## reaction H2* → 2 H* on Si-terminated PtSi(011) (axes b < a < c) precovered with 5.1 CH3 per nm², 1.58 nm² of surface per periodic cell
r2SCAN+rVV10//rev-vdW-DF2 results
remark: not checked against measurements
reaction energy (each species adsorbed separately): 0.01 eV

## cubic yttrium oxide, point defect Cu_{Y}, Y site surrounded by 6 O atoms averaging 2.28 Å away, m_tot(q = +1) = 1 μB, m_tot(q = 0) = 2 μB, q = +1 not in its ground-state configuration
DD-r2SCAN results
remark: may be a broken-symmetry spin state; the host itself traps this carrier about as well
transition level above valence band (+1/0): 1.19 eV
transition level below conduction band (+1/0): 5.63 eV

## interstitial H atom in the vicinity of the a-La2O3/a-SiO2 interface, depth of 1.8 Å in amorphous La2O3 from interface 2, 1 O neighbor(s) in charge state +1, 3 La neighbor(s) in charge state -1
HSE06 hybrid DFT results
remark: one site in one model; a metastable level; includes a wider rearrangement of the stack; the H stays a proton, with its electrons on the stack's own atoms; not converged with the cell's size; this method missed its lab check
transition level above valence band of amorphous La2O3 (+1/0): 4.08 eV
transition level below conduction band of amorphous La2O3 (+1/0): 0.65 eV
transition level above valence band of amorphous SiO2 (+1/0): 6.21 eV
transition level below conduction band of amorphous SiO2 (+1/0): 1.26 eV

## reaction SiH3CH3* → CH3* + SiH3* on Si-terminated tetragonal MoSi2(112) precovered with 16.9 F per nm², 1.24 nm² of surface per periodic cell
rev-vdW-DF2 results
remark: this method missed its lab check on clean surfaces' barriers; the layer has a lower arrangement that the search missed; the surface itself rearranges; the layer rearranges into a higher form than its reference, and a lower one may exist; may include a further rebuilding of the surface
energy of the transition state relative to the gas-phase reactant: 3.28 eV

## the transition state of the gas-phase protolysis Rh(C2H4)2(acac) + HBr → Rh(C2H4)2Br + Hacac, singlet path; Hacac: acetylacetone (enol), acac: acetylacetonate
ωB97X-D3(BJ) results
magnitude of the imaginary frequency: 516 cm-1
total Hirshfeld charge on the first reactant's atoms: 0.25 e

## O2 adsorbed at Ru(10-15) with 2.4 nm⁻² of pre-adsorbed Me-amd, 1.69 nm² cell, Me-amd: N,N'-dimethylacetamidinate
r2SCAN+rVV10//rev-vdW-DF2 results
remark: the same calculation in rev-vdW-DF2 missed its lab check on clean surfaces; an adsorbed state may be short-lived; it may split as it lands; the clean surface's cell may differ in width
change in adsorption energy from the clean surface (positive if weaker): 0.29 eV

## reaction Mo((CH3)3CN)2Cl2* → Mo((CH3)3CN)2Cl* + Cl* on Mo(110) precovered with 11.4 Si per nm², 1.75 nm² of surface per periodic cell
rev-vdW-DF2 results
remark: the surface itself rearranges
Mo-Cl distance in the transition state (breaking bond): 3.07 Å
magnitude of the transition state's imaginary frequency (rigid slab): 74 cm-1
net Bader charge on the adsorbate in the transition state: -2.06 e
zero-point correction to the forward barrier: -0.02 eV

## α-cristobalite SiO2(101) surface with 4.9 single silanol groups per nm², band of the rock of CH3 bonded to N (mixed with the antisymmetric N-C stretch of CH3 bonded to N; the 2nd highest in wavenumber of 3 such; one mode per cell) at the reacting site before the step O-Hf(C5H5)(NMe2)(OH)* + H2O → O-Hf(C5H5)(OH)2* + HNMe2 (earlier: HfCp(NMe2)3 binds at O-H and loses NMe2 as HNMe2, then H2O replaces the grafted group's NMe2 with OH, releasing HNMe2), cell covering 1.6 square nanometres
rev-vdW-DF2 results
remark: not checked against measurements
infrared intensity (per cell, field normal to the surface): 2.8 km/mol